When the aqueous cleavage of the Si-O bond of Si(CH3)2-O in the ring Si(CH3)2O(SiH2O)2 (a cluster model of a low-k organosilicate) by F⁻ (3 further explicit waters, etchant at 1 mol/L, associative path) is calculated with ωB97M-V/SMD//B3LYP-D4 (remark: this method missed its lab check), the Eel(reactant complex) − Eel(separated reactants) is -25.8 kJ/mol, the Eel(TS1, Si-F formation) − Eel(separated reactants) is -9.5 kJ/mol, the E_elec rel. to isolated reactants (INT, adduct) is -12.3 kJ/mol, the second-step (Si–O bond scission) transition-state electronic energy relative to the reactants at infinite separation is -8.3 kJ/mol and the ΔE_elec of the product complex vs. separated reactants is -23.2 kJ/mol.
When gas-phase negative ion formation via e⁻ + WO2Cl → WOCl⁻ + O is calculated with CCSD(T)//ωB97X-D3(BJ) (remark: not checked against measurements; some of this molecule's thresholds have a large triples correction; a ground state's spin is unsure), the 0 K thermochemical limit for the reaction is 5.22 eV.
We ran PBE0-D3(BJ)//ωB97X-D3(BJ) on the gas-phase dissociative electron attachment e⁻ + MnCp(NH2) → Mn(NH2) + Cp⁻ (remark: not checked against measurements; a ground state's spin is unsure) and found that its 0 K thermochemical limit for the reaction is 1.58 eV.
When sphalerite-type GaN with Sr and Sn occupying 8.33% and 8.33% of the cation sublattice, respectively (fully relaxed, single Ga40Sr4Sn4N48 SQS) is calculated with DFT-r2SCAN (remark: not checked against measurements), the a lattice parameter is 4.619 Å.
We ran ωB97M-V//ωB97X-D3(BJ) on gaseous RhCl(OH)⁺ (triplet, cation of: chloro(hydroxo)rhodium) and found that its quintet–triplet electronic energy gap (EQ − ET) is 0.22 eV.
When the reaction step from MoCl4* and BH2* to MoCl3* and BH2Cl* on the Mo(321) facet is calculated with r²SCAN+rVV10//rev-vdW-DF2 (remark: the same calculation in rev-vdW-DF2 missed its lab check; the barrier may be too low, as DFT didn't follow the whole path; a much lower path may exist; only an estimate, as no saddle converged; a reactant or product has no intact minimum), the ΔE‡ from the separately adsorbed reactants is 2.17 eV.
We ran DD-r²SCAN on the (H_i + Ag_Si) complex in diamond cubic Si [No. 227] (spin state with total moment 1 μB for defect charge -1 and 0 μB for defect charge -2) (remark: this level is far from its measurements; such values missed their lab check) and found that its FWHM at 0 K of the luminescence from hole capture by a centre of charge -2 is 0.11 eV.
When ZnO (space group P63mc) doped with 1.2×10²¹ cm⁻³ Sb (2.78% of the Zn sublattice) (regular array of uncharged dopant atoms, r2SCAN-optimized cell of the undoped host, site point group 3m, spin-orbit effects omitted) is calculated with LAK on r²SCAN geometries (remark: not checked against measurements; another form is close in energy, and other methods may prefer it), the zone-folding-corrected Fermi velocity ratio vF(doped)/vF(undoped band) is 0.87, the retained spectral weight (unfolded band, Fermi surface) is 76 %, the antimony admixture in the band at the Fermi energy is 6.3 % and the host band weight on the substitution site before doping (at the Fermi surface) is 1.2 %.
When the Si-terminated PtSi(011) slab with In substituted at one Si site 1.9 Å below the surface (crystal axes b, a, c in order of increasing length) is calculated with r²SCAN+rVV10 on rescaled rev-vdW-DF2 geometries (remark: the same calculation in rev-vdW-DF2 missed its lab check on pure metals), the formation energy of substitutional In at the Si site relative to InH3(g) − 3/2 H2(g) and Si(s) is -1.26 eV and the energy change on moving the impurity to this site from an equivalent site 5.1 Å below the surface is 0.25 eV.
We ran B2GP-PLYP-D3(BJ)//ωB97X-D3(BJ) on the gas-phase dissociative electron attachment e⁻ + BCl2(OiPr) → BCl2⁻ + OiPr (remark: not checked against measurements) and found that its 0 K thermochemical limit for the reaction is 4.68 eV.
We ran transition-state theory on optB88-vdW//r²SCAN+rVV10 on bis(ethylcyclopentadienyl)ruthenium adsorbed on a full inhibitor layer of CF3COOH (bound by CF3COOH → C2O2F3* + ½ H2; 5.6 per nm²) on TiN(100) (clean surface) (cell footprint 1.78 nm²) (remark: not checked against measurements; with estimated vibrations) and found that its Arrhenius activation energy of molecular desorption at 250 °C is 0.91 eV, its 150 °C rate constant for desorption as the intact molecule, as log10(k/s⁻¹) is 7.3, its 250 °C rate constant for desorption as the intact molecule, as log10(k/s⁻¹) is 9.4 and its 350 °C rate constant for desorption as the intact molecule, as log10(k/s⁻¹) is 10.8.
We ran DFT-r2SCAN on Ni_i in α-Al2O3 [No. 167] (in the energetically most favorable arrangement on its migration route) (remark: not checked against measurements) and found that its V_rel (q = 0) is 12.6 Å3.
When a capacitor stack at 0 V (film: wurtzite GaN (0001), both electrodes: W-terminated WN (0001)) (8 cation planes thick, NiAs-type WN strained to fit the film, single domain, planes counted from the interface that the polarization points away from) is calculated with r²SCAN+rVV10 (remark: not checked against measurements; an interface reacted), the N(EF) in cation plane 1 is 0.033 per eV per cation, the N(EF) in cation plane 2 is 0.0041 per eV per cation, the N(EF) in cation plane 3 is 0.00084 per eV per cation, the N(EF) in cation plane 4 is 0.00023 per eV per cation, the N(EF) in cation plane 5 is 0.00049 per eV per cation and the N(EF) in cation plane 6 is 0.0027 per eV per cation.
We ran DFT-r2SCAN on diffusion of the Si self-interstitial along the (211) twin boundary in C11b MoSi2 (remark: not checked against measurements) and found that its migration activation energy Ea,m parallel to [1-20] is 0.90 eV, its migration activation energy Ea,m parallel to [21-5] is 0.90 eV, its minimum migration barrier over directions, relative to the bulk value is 0.48 eV and its migration barrier in the easiest direction minus the bulk's, plus the segregation energy is -3.49 eV.
We ran DFT-r2SCAN on the (V_Si + B_Ge) complex in zinc-blende SiGe (ordered compound, not a random alloy, M_tot(q = 0) = 1 μB, M_tot(q = -1) = 2 μB) (remark: the spin is unsure; such barriers missed their lab check, and real ones can be far lower) and found that its Marcus barrier for conduction-band electron capture by the 0 charge state is 0.77 eV and its Marcus-theory energy barrier to hole capture, initial charge -1 is 0.13 eV.
When N on O's site in amorphous InGaZnO4 (at an O site originally bonded to Zn at 1.91 Å, In at 2.09 Å, In at 2.18 Å, In at 2.27 Å) is calculated with HSE06 (relaxed in HSE06) (remark: a learned potential made the glass; not checked against measurements, and a related check on crystals missed; one site in one model), the ΔE for filling V_O with ½N2 (q = 0 → -1, EF = E_CBM, negative if favorable) is 0.17 eV and the ΔE for filling V_O with ½N2 (q = +2 → -1, EF = E_CBM, negative if favorable) is -1.20 eV.
We ran harmonic transition-state theory on rev-vdW-DF2 on the reaction Ti(CH3)2Cp2* → Ti(CH3)Cp2* + CH3* on Si-terminated C54-TiSi2(111) precovered with 8.8 Si per nm² (1.82 nm² cell) (remark: this method missed its lab check on clean surfaces' barriers; the search may have missed a lower arrangement of the layer; may be too fast, as any rise to the separated fragments isn't counted) and found that its reactive sticking coefficient at 300 °C (log10) is -0.1.
When gaseous WOF4(CO) is calculated with PBE0-D3(BJ), the W-L bond length (L bound through O) is 1.667 Å, the W-L bond length (L bound through F) is 1.851 Å, the W-L bond length (L bound through C) is 2.705 Å, the IAO net atomic charge on the central tungsten atom is 2.24 e and the net atomic charge of the central tungsten atom by Bader partitioning is 3.29 e.
When ZrO2:Gd (Pca2₁, 6.25% cation-site substitution, 1.56% of O sites vacant for charge balance) (single-domain (001) epitaxial film at -2% in-plane biaxial strain, single Zr30Gd2O63 SQS, 1 ∥ long axis, 3 ∥ polarization defined relative to the fluorite phase) is calculated with DFT-r2SCAN (remark: not checked against measurements; functionals disagree widely), the effective thin-film piezoelectric coefficient d33,f (substrate-clamped, along the surface normal) is -0.22 pm/V.
We ran HSE06 on r²SCAN geometries on an O atom (bonded to 4 In at 2.14 to 2.26 Å) in amorphous In-Ga-Zn-O (In:Ga:Zn = 5:1:3) (non-defective cell, melt-quench realization 2) (remark: such values missed their lab check; a learned potential made the glass) and found that its ¹⁷O NMR quadrupolar coupling parameter C_Q is -2.72 MHz.
We ran PBEsol on rescaled r²SCAN geometries on decohesion between adjacent (110) planes in cubic HfN [No. 225] (cleaved with a step, in-plane cell dimensions 4.52 × 6.40 Å) (remark: not checked against measurements) and found that its Griffith work of fracture after relaxation (both fracture surfaces together, lowest-energy structure identified by r2SCAN) is 4.92 J/m^2.
When iodine adatom layer on the silicon-terminated Mo3Si(110) surface (1.35 nm² of surface per periodic cell) is calculated with RPBE//rev-vdW-DF2 (remark: not checked against measurements; lies above a mixture of thinner and denser layers in rev-vdW-DF2), the average formation energy per adsorbate at a coverage of 2.2 nm⁻², relative to gas-phase I2 is -1.02 eV, the average formation energy per adsorbate at a coverage of 3.0 nm⁻², relative to gas-phase I2 is -1.01 eV and the average formation energy per adsorbate at a coverage of 3.7 nm⁻², relative to gas-phase I2 is -1.00 eV.
When the isolated neutral Ni–Zr diatomic system (zero of energy at infinitely separated atoms, lowest electronic state obtained) is calculated with scalar-relativistic ωB97M-V (remark: not checked against measurements), the interatomic potential at 1.2 Å is 37.16 eV, the interatomic potential at 1.3 Å is 21.60 eV, the interatomic potential at 1.4 Å is 12.13 eV, the interatomic potential at 1.5 Å is 6.350 eV, the interatomic potential at 1.6 Å is 2.903 eV and the interatomic potential at 1.8 Å is -0.325 eV.
We ran transition-state theory on rev-vdW-DF2//r²SCAN+rVV10 on the reaction O-H* + Mo(NtBu)2(NMe2)2 → O-Mo(NtBu)2(NMe2)* + HNMe2 (Mo(NtBu)2(NMe2)2 = bis(tert-butylimido)bis(dimethylamido)molybdenum) at a full inhibitor layer of (dimethylamino)trimethylsilane (bound by SiMe3(NMe2) + H* → SiC3H9* + C2H7N; 2.8 per nm²), less one molecule per cell, on amorphous SiO2 with 4.1 OH/nm² (1.45 nm² surface unit cell, gas-phase pressure of 10 Pa) (remark: not checked against measurements; one patch of a glass that a learned potential made; the slab has a lower form; with estimated vibrations) and found that its Arrhenius activation energy of the surface reaction starting from the adsorbed state at 250 °C is 0.24 eV, its log k (base 10, k in s⁻¹) for the surface reaction from the adsorbed state at 250 °C is 9.0, its log10 kr (reverse reaction, kr in s⁻¹) at 250 °C is 9.2 and its log10 of the probability of reaction per gas-surface collision at 250 °C is -5.6.